First-principles data

| crystal | space group | theory | N(E) within ~0.2 eV of EF [states/eV per atom] | average Fermi velocity [10⁵ m/s] |
|---|---|---|---|---|
| LaPd | P6_3/mmc | LDA | 0.690 | 4.599 |